First-principles data

Task: estimate the rev-vdW-DF2 result for the reaction (MeCp)* → cyclo[C(CH2)CHCHCHCH]* + H* on Rh(211) (remark: not checked against measurements).
Answer: ΔE of reaction with adsorbates at infinite separation -0.31 eV

Task: estimate the PBE0-D3(BJ)//ωB97X-D3(BJ) result for gaseous RuI(CO) (name: carbonyliodoruthenium) (remark: not checked against measurements; a ground state's spin is unsure; probably a little low, as the bonds to iodine come out too short).
Answer: vertical electron affinity EA_v 2.36 eV

Task: estimate the PBEsol (partly with r2SCAN force constants) + T-matrix and Boltzmann transport result for a substitutional Mo impurity at the Ga site in wurtzite GaN (defect charge +1, spin moment 2 μ$_B$, concentration 1·10²⁰ cm⁻³, neglecting scattering by free electrons and holes) (remark: the same calculation in r2SCAN missed its lab check on dopants that give free carriers; the defect's scattering is probably a little low; leaves out scattering by the defect's spin or reorientation; from a small supercell, whose images affect the defect strongly).
Answer: mean phonon-defect scattering rate at 1 THz (force-constant perturbation only) 0.071 ns⁻¹, mean phonon-defect scattering rate at 1.5 THz (force-constant perturbation only) 0.39 ns⁻¹, mean phonon-defect scattering rate at 2 THz (force-constant perturbation only) 1.5 ns⁻¹, mean phonon-defect scattering rate at 3 THz (force-constant perturbation only) 25 ns⁻¹, mean phonon-defect scattering rate at 4 THz (force-constant perturbation only) 49 ns⁻¹ and mean phonon-defect scattering rate at 6 THz (force-constant perturbation only) 25 ns⁻¹

Q: What does harmonic transition-state theory on optB88-vdW//rev-vdW-DF2 give for the reaction Ru(CH2CHCH2)(CH2CCH2)(cod)* → Ru(CH2CHCH2)(cod)* + CH2CCH2* on Ru(0001) (cod: 1,5-cyclooctadiene) (remark: the same calculation in rev-vdW-DF2 missed its lab check on barriers; the barrier may be far too high, as the path may not begin at the reactant's lowest pose)?
A: The 300 °C reverse rate constant per site at unit coverages, log10(k/s⁻¹) is 4.6.

Task: estimate the PBEsol on r2SCAN geometries result for an extra La atom in amorphous sp²-bonded BN (charge +3, Fermi level at mid-gap, mean over cells' lowest sites) (remark: not checked against measurements; the glass is a bond-switching model; the glass settled further in some cells).
Answer: solution energy with respect to elemental bulk La -1.23 eV and solution energy relative to a free La atom -5.98 eV

Q: What does G0W0 from r2SCAN + r2SCAN relaxation energies give for Ni on Y's site in YAl3N4 (space group Cm) (an ordered alloy) (remark: less sure for a partly filled d or f shell; a charge may not be stable; the carriers may be the host's own; the host's gap may be too narrow; not converged with the cell's size; not checked against measurements)?
A: The trap level E$_t$ − E$_v$ (3+/2+) is 0.20 eV.

Q: What does r2SCAN+rVV10 give for the reaction O-H* + HfCl4 → O-HfCl3* + HCl at a full inhibitor layer of ethanethiol (bound by EtSH + OH* → C2H5S* + H2O; 3.3 per nm²), less one molecule per cell, on amorphous HfO2 with 6.7 OH per nm² (1.19 nm² cell) (remark: one patch of a glass that a learned potential made)?
A: The length of the reacting H–Cl bond in the transition-state structure is 1.31 angstrom, the length of the reacting Hf–O bond in the transition-state structure is 1.93 angstrom, the shortest reacting O–H distance at the TS (of 3) is 0.97 angstrom, the largest of 3 reacting O–H interatomic distances at the saddle point is 2.46 angstrom and the length of the reacting Hf–Cl bond in the transition-state structure is 2.83 angstrom.

Q: What does PBEsol on rescaled r2SCAN geometries give for a freestanding 0.16-nm-thick (100)-oriented thin film of Mo (space group Im$\bar{3}$m) (1 monolayer) (remark: the relaxation wasn't fully converged)?
A: The density of states at the Fermi level is 2.40 states/(eV atom).

Q: What does HSE give for a substitutional Au impurity at the Si site in α-quartz SiO$_2$ (charge 0, spin 1/2, about C1 symmetry, nucleus: Au with 4 O at 1.88 to 1.92 Å, part of the defect, 1.88 Å from the atom with the most spin)?
A: The net unpaired spin inside the atomic Voronoi polyhedron is 0.278 electrons, the net s-electron spin within the atom's projector augmented-wave sphere is -0.005 electrons, the p contribution to the site's PAW-sphere spin magnetisation is 0.019 electrons and the d-projected spin magnetization within the atom's PAW sphere is 0.257 electrons.

Task: estimate the r2SCAN+rVV10 result for one Kr atom in hydrogenated amorphous silicon carbon nitride (SiCN:H) with 39 at.% H (model composition Si$_{36}$N$_{22}$C$_{28}$H$_{54}$) (static, min.-energy site, 1 cell, d(center–nearest atom) = 2.97 Å in pristine glass, min. contact d(Kr···H) = 2.97 Å) (remark: the glass is a bond-switching model).
Answer: highest harmonic vibrational wavenumber of the guest in the rigid glass 40 cm⁻¹, 2nd highest harmonic frequency of the guest (host atoms fixed) 40 cm⁻¹ and 3rd highest harmonic frequency of the guest (host atoms fixed) 10 cm⁻¹

Q: What does ωB97M-V//r2SCAN+rVV10 give for the reaction O-H* + Si2H6 → O-SiH3* + SiH4 on non-crystalline Al$_2$O$_3$ with 7.2 surface OH groups per square nanometer (1.11 nm² supercell) (remark: r2SCAN+rVV10 missed its lab check on barriers; one patch of a glass that a learned potential made; other bonds change too; the slab has a lower form)?
A: The apparent activation energy relative to the separated reactants is 0.28 eV.

Task: estimate the rev-vdW-DF2 result for an ordered monolayer of the sulfonic acid C18H38O3S (R-SO3H → RSO3* + ½ H2, R = octadecyl) on bare Cu(100) (3.94 molecules per nm², 1 per cell) (remark: this kind of calculation missed its lab check; such tilts were far too large).
Answer: tail tilt angle θ from the surface normal 48 degrees

Task: estimate the r2SCAN+rVV10 result for Al-substituted polar orthorhombic Hf$_{0.5}$Zr$_{0.5}$O$_2$ with Al on 6.25% of cation sites, having compensating vacancies on 1.56% and uncompensated vacancies on 1.56% of its O sites (fully relaxed, single Hf$_{15}$Zr$_{15}$Al$_2$O$_{62}$ SQS) (remark: not checked against measurements).
Answer: calculated energy gap (counting any defect levels) 1.6 eV

Task: estimate the rev-vdW-DF2 result for gaseous Al2(OSiMe3)2Cl4 (from the crystal with space group P21/c, 2 formula units per primitive cell).
Answer: magnitude of the molecular dipole 0.00 D, lowest harmonic frequency 16 cm⁻¹, mean bond length ⟨d(Al–Cl)⟩ 2.109 angstrom, mean bond length ⟨d(Al–O)⟩ 1.829 angstrom and mean bridged Al-Al distance 2.704 Å

Task: estimate the HSE06 on r2SCAN geometries result for an O atom (bonded to 1 In, 1 Ga and 1 Zn at 1.84 to 2.17 Å) in InGaZnO$_4$ in a low-density amorphous state at 5.53 g/cm³ (undefected host, quenched structure no. 2) (remark: such values missed their lab check; a learned potential made the glass).
Answer: C_Q (e²qQ/h) of ¹⁷O 6.00 MHz

Task: estimate the PBE0-D3(BJ) on r2SCAN+rVV10 geometries result for the reaction P=O + H2O → P(OH)-OH of one molecule with one P=O bond in Si$_{32}$P$_4$O$_{74}$ model of phosphosilicate glass with one phosphorus atom per eight silicon atoms (at one representative 1.45 Å bond, attacked P with P–O bond lengths of 1.45, 1.57, 1.57 and 1.58 Å, double-bonded O bound to 1 P) (remark: the glass is a bond-switching model).
Answer: calculated Γ-point band gap of the cell before the molecule is introduced 7.93 eV, calculated E$_g$(Γ) of the cell in the reactant complex 7.24 eV, calculated E$_g$(Γ) at the transition state 7.16 eV and calculated supercell band gap at Γ in the product state 7.86 eV

Q: What does RPBE give for Rh_5 on clean NiAl(110) (lowest total energy among the structures sampled, no cluster-surface reaction) (remark: the same calculation in r2SCAN+rVV10 missed its lab check; a larger cell may hold a lower, longer shape)?
A: The ΔE for detaching one adatom to infinite separation on the surface is 0.48 eV.

Task: estimate the binary-encounter-Bethe (BEB) theory on Hartree-Fock orbitals with an ωB97M-V threshold result for gaseous HfI4 (name: hafnium tetraiodide) (remark: not checked against measurements; Hartree-Fock's electronic state may differ from DFT's).
Answer: maximum total EI cross section 24.2 Å² and peak position of the electron-impact ionization cross section 55 eV

Q: What does HISS give for an N vacancy near the interface of pseudomorphic Al0.25Ga0.75N on GaN(0001) (1.0 Å into the Al0.25Ga0.75N from interface 1, the Ga face, (0001), of GaN against Al0.25Ga0.75N, total charge +2, reaction: H in the N vacancy → the vacancy + H on a nearby anion) (remark: one path at one site in one model; not checked against measurements)?
A: The E$_{TS}$ − E$_{IS}$ is 2.64 eV.

Task: estimate the PBEsol on r2SCAN+rVV10 geometries result for an isolated slab with 5 metal-atom layers built from bulk ferroelectric Pca21 Hf$_{0.5}$Zr$_{0.5}$O$_2$ in the (111) orientation (polarization along c, alternating Hf and Zr planes, 2 F⁻ adsorbed on the positive surface and as many O replaced by F on the negative surface per 45 Å² cell) (remark: not checked against measurements).
Answer: total energy of the corresponding bulk phase relative to the bulk m-phase (P21/c) 55.2 meV per cation

Task: estimate the PBE0-D3(BJ)//ωB97X-D3(BJ) result for the gas-phase oxidative addition Co(CO)2(NO) + Si2H6 → Co(SiH3)2(CO)2(NO) (remark: the same calculation in ωB97M-V missed its lab check on activation energies; spin-contaminated).
Answer: singlet TS enthalpy at 298 K with respect to the isolated reactants (step 2 of 2) -21.4 kJ/mol

Task: estimate the B2GP-PLYP-D3(BJ)//ωB97X-D3(BJ) result for the gas-phase ion-pair formation e⁻ + Ir(Me-amd)(CO)2 → Ir(CO)2⁻ + Me-amd⁺ (rearranged) + e⁻ (Me-amd: N,N'-dimethylacetamidinato) (remark: not checked against measurements).
Answer: reaction threshold energy from thermochemistry at 0 K 10.39 eV

Q: What does transition-state theory on rev-vdW-DF2//r2SCAN+rVV10 give for the reaction [C2H3O2]* + MoO2Cl2 → Cl* + [C2H3O2]MoO2Cl* at a full inhibitor layer of acetic acid (bound by AcOH + OH* → C2H3O2* + H2O; 3.9 per nm²) on non-crystalline Ta$_2$O$_5$ with 4.7 surface OH groups per square nanometer (1.27 nm² surface unit cell, gas-phase pressure of 10 Pa) (remark: not checked against measurements; a lower path may exist; from a constrained structure, not a true saddle; one patch of a glass that a learned potential made; the reference layer relaxed to a lower form; the slab has a lower form; the top may be a constrained point on the way into the layer; with estimated vibrations)?
A: The Arrhenius activation energy of the surface reaction starting from the adsorbed state at 400 °C is 0.66 eV, the log10 k$_{fwd}$ (k$_{fwd}$ in s⁻¹, adsorbed reactant) at 400 °C is 8.6 and the log10 of forward reaction events per site per second at 400 °C, disregarding the reverse reaction is 1.7.

Q: What does LAK on r2SCAN geometries give for an O atom (bonded to 3 In and 1 Zn; 3.75 Å from the defect) at an O vacancy (charge +2; the missing O was bonded to 3 In and 1 Zn; nearest metals In at 2.3 Å, Zn at 2.5 Å, In at 2.7 Å, In at 3.2 Å and In at 3.3 Å) in amorphous In-Zn oxide (In:Zn = 1:2) (remark: such values missed their lab check; a learned potential made the glass)?
A: The C_Q (e²qQ/h) of ¹⁷O is 4.45 MHz.